DFT results

## rhombohedral GaLu3O6 (R3)
r²SCAN results
ΔH_f: -3.34 eV/atom

## rhombohedral BiSSbTe2 (R3m)
PBE+D3(BJ) results
ΔH_f: -0.21 eV/atom

## monoclinic CGeO4 (C2)
GGA-PBE results
ΔH_f: -1.31 eV/atom

## hexagonal NiPr3Ru (P63/m)
GGA-PBE results
ΔH_f: -0.13 eV/atom

## monoclinic ordered Ta0.25Nb0.75N (Pm)
r²SCAN results
remark: doubtful: it includes the strain energy of another functional's geometry
ΔH_f: -0.93 eV/atom

## rhombohedral CoNiSi3Ti (R3m)
revPBE results
remark: doubtful: it includes the strain energy of another functional's geometry
ΔH_f: -0.47 eV/atom

## monoclinic AsB3N2 (Cm)
rev-vdW-DF2 results
ΔH_f: -0.50 eV/atom

## hexagonal Co2Ti (P63/mmc)
PET-OMat-S (machine-learned potential) results
ΔH_f: -0.31 eV/atom

## cubic CdLiPdSn (F-43m)
GGA-PBEsol results
ΔH_f: -0.48 eV/atom

## rhombohedral NbS4Ti (R-3m)
PET-OMat-S (machine-learned potential) results
ΔH_f: -0.75 eV/atom

## trigonal Co2Rh (P-3m1)
MACE-MPA-0 (machine-learned potential) results
ΔH_f: 0.08 eV/atom

## orthorhombic Mg2NbO4 (Imma)
GGA-PBE results
ΔH_f: -2.66 eV/atom

## SnZnS2 (P-6m2)
PW91 results
remark: doubtful: it includes the strain energy of another functional's geometry
ΔH_f: -0.40 eV/atom

## orthorhombic MoO3
rVV10 results
ΔH_f: -2.09 eV/atom
observed: formation enthalpy = -180.3 kcal/mol (orthorhombic MoO3 type, 298 K)

## orthorhombic Cu3Pt3Si2 (Pmmm)
GGA-PBE results
ΔH_f: -0.28 eV/atom

## orthorhombic ordered AgGaTe0.5Se1.5 (Fmm2)
MACE-MPA-0 (machine-learned potential) results
ΔH_f: -0.40 eV/atom